DFT results

Arsenic on the oxygen site (As_{O}) in Cs3TeO4F in P-43m, no. 215 (on 1 of 16 sublattice sites) was studied in DFT (r2SCAN), where its total spin moment per cell equals 1 Bohr magnetons and its largest local magnetic moment (spin contribution) equals 0.313 Bohr magnetons.
Within r2SCAN+rVV10, cobalt on the tungsten site (Co_{W}) in calcium tungstate in C2/c, no. 15 (on 1 of 4 sublattice sites) is found to have a total spin moment per cell of 3 Bohr magnetons and a largest local magnetic moment (spin contribution) of 1.668 Bohr magnetons.
A neutral bromine monovacancy (V_{Br}) in Cs2TeCl4Br2 in I4/mmm, no. 139 (calculated in a cell of 36 atoms) was studied in r2SCAN+D4, where its total spin moment per cell equals 1 Bohr magnetons and its largest local magnetic moment (spin contribution) equals 0.332 Bohr magnetons.
Within rev-vdW-DF2, phosphorus on the selenium site (P_{Se}) in In2SeS in P-6m2, no. 187 (12.5% P doping) (remark: doubtful: the moment doesn't fit the electron count, so bands are partly filled on this k-mesh) is found to have a total spin moment per cell of 0.557 Bohr magnetons and a largest local magnetic moment (spin contribution) of 0.065 Bohr magnetons.
Within DFT (r2SCAN), U2SiGeO8 in C2 is found to have a total spin moment per cell of 8.002 Bohr magnetons and a largest local magnetic moment (spin contribution) of 2.037 Bohr magnetons.
N substituting for O (next to 1 Fe) in Sr4FeSbO8 in Cmmm (1 in 16) was studied in SCAN+rVV10 (remark: not the ground state), where its total spin moment per cell equals 9 Bohr magnetons and its largest local magnetic moment (spin contribution) equals 4.097 Bohr magnetons.
Within r2SCAN+rVV10, gallium on the lead site (Ga_{Pb}) in Na2PbI4 in Cmmm, no. 65 (on 1 of 4 sublattice sites) is found to have a total spin moment per cell of 1 Bohr magnetons and a largest local magnetic moment (spin contribution) of 0.342 Bohr magnetons.
Nickel on the copper site (Ni_{Cu}) in orthorhombic copper zinc silicon selenide (on 1 of 8 sublattice sites) was studied in DFT-PBEsol, where its total spin moment per cell equals 0.977 Bohr magnetons and its largest local magnetic moment (spin contribution) equals 0.592 Bohr magnetons.
Within SOGGA, C substituting for P in CaPS3 in P21/c (1 in 8) is found to have a total spin moment per cell of 1 Bohr magnetons and a largest local magnetic moment (spin contribution) of 0.275 Bohr magnetons.
Within PBEsol+D3(BJ), a neutral In vacancy (next to 1 N) in In3GaN2As2 in Cm (48-atom cell) (remark: doubtful) is found to have a total spin moment per cell of 0.249 Bohr magnetons and a largest local magnetic moment (spin contribution) of 0.071 Bohr magnetons.
Within DFT (r2SCAN), a neutral lithium monovacancy (V_{Li}) (6-fold site) in K2Li3I5 in C2/m, no. 12 (calculated in a cell of 30 atoms) (remark: doubtful: the moment doesn't fit the electron count, so bands are partly filled on this k-mesh) is found to have a total spin moment per cell of 0.754 Bohr magnetons and a largest local magnetic moment (spin contribution) of 0.082 Bohr magnetons.
Within hybrid DFT (HSE06), Zn substituting for Fe in FeIn2Se4 in I-42m (1 in 5) is found to have a total spin moment per cell of 16 Bohr magnetons and a largest local magnetic moment (spin contribution) of 3.555 Bohr magnetons.
A neutral zinc monovacancy (v_{Zn}) in ZnVF5 in C2/c, no. 15 (calculated in a cell of 28 atoms) was studied in r2SCAN+rVV10, where its total spin moment per cell equals 6 Bohr magnetons and its largest local magnetic moment (spin contribution) equals 1.235 Bohr magnetons.
Within PBEsol+SOC, a neutral barium self-interstitial (Ba_{i}) in BaRuSbO6 in P312, no. 149 (calculated in a cell of 27 atoms) is found to have a total spin moment per cell of 6.92 Bohr magnetons, a largest local magnetic moment (spin contribution) of 1.719 Bohr magnetons and a magnitude of the largest atomic orbital magnetic moment of 0.043 Bohr magnetons.
Within DD-r2SCANH, Au substituting for Zn (site 2 of 3) in Cd3Zn3Se5Te in P3m1 (1 in 12) (remark: doubtful) is found to have a total spin moment per cell of 0.000 Bohr magnetons and a largest local magnetic moment (spin contribution) of 0.046 Bohr magnetons.
Within BEEF-vdW, vanadium on the tellurium site (site 1 of 3) in α-arsenic telluride in C2/m, no. 12 (8.33% V doping) (remark: doubtful: the moment doesn't fit the electron count, so bands are partly filled on this k-mesh) is found to have a total spin moment per cell of 2.459 Bohr magnetons and a largest local magnetic moment (spin contribution) of 2.107 Bohr magnetons.
Within DFT (LDA), tin on the arsenic site (Sn_{As}) in arsenic trioxide in C2, no. 5 (on 1 of 12 sublattice sites) is found to have a total spin moment per cell of 1 Bohr magnetons and a largest local magnetic moment (spin contribution) of 0.466 Bohr magnetons.
Within DFT (r2SCAN), antimony on the selenium site (Sb_{Se}) (next to 3 Cd and 1 Zn) in Cd2ZnSeTe2 in P3m1, no. 156 (on 1 of 6 sublattice sites) (remark: doubtful: the moment doesn't fit the electron count, so bands are partly filled on this k-mesh) is found to have a total spin moment per cell of 0.555 Bohr magnetons and a largest local magnetic moment (spin contribution) of 0.099 Bohr magnetons.
Within DD-PBE0, bromine on the selenium site (Br_{Se}) (next to 2 Ag, 3 Ca and 1 Y) in Ca2YAgSe4 in P2/m, no. 10 (on 1 of 16 sublattice sites) (remark: doubtful) is found to have a total spin moment per cell of 0.000 Bohr magnetons and a largest local magnetic moment (spin contribution) of 0.000 Bohr magnetons.
Within DFT-PBEsol, bismuth on the tellurium site (Bi_{Te}) (site 2 of 3) in Cd4HgSe2Te3 in Cm, no. 8 (on 1 of 9 sublattice sites) (remark: doubtful: the moment doesn't fit the electron count, so bands are partly filled on this k-mesh) is found to have a total spin moment per cell of 0.615 Bohr magnetons and a largest local magnetic moment (spin contribution) of 0.101 Bohr magnetons.
Within PBEsol+U, a neutral Co vacancy in a sheet of CoTeMoO6 (36-atom cell) (remark: not the ground state) is found to have a total spin moment per cell of 11 Bohr magnetons and a largest local magnetic moment (spin contribution) of 3.055 Bohr magnetons.
Within r2SCAN+rVV10, chlorine on the selenium site (Cl_{Se}) (6-fold site) in K2PbZrSe4 in P2/m, no. 10 (on 1 of 16 sublattice sites) is found to have a total spin moment per cell of 1 Bohr magnetons and a largest local magnetic moment (spin contribution) of 0.273 Bohr magnetons.
A neutral arsenic monovacancy (V_{As}) (site 3 of 3) in GaAl4P2As3 in R3m, no. 160 (calculated in a cell of 70 atoms) was studied in MGGAC (remark: doubtful: the moment doesn't fit the electron count, so bands are partly filled on this k-mesh), where its total spin moment per cell equals 0.660 Bohr magnetons and its largest local magnetic moment (spin contribution) equals 0.062 Bohr magnetons.
Within HLE16, neutral antisite titanium on the arsenic sublattice (Ti_{As}) in BaTiAs2O8 in C2/m, no. 12 (calculated in a cell of 36 atoms) is found to have a total spin moment per cell of 1.001 Bohr magnetons and a largest local magnetic moment (spin contribution) of 0.168 Bohr magnetons.